Computed values

Compound & Space group & Case & Theory & Electronic density of states at the Fermi energy, N(EF) [states/(eV atom)] \\
\hline
cubic W & Im-3m & randomly placed interstitial C atoms, 3.0 per 100 lattice sites & r²SCAN on PBEsol geometries & 0.45 \\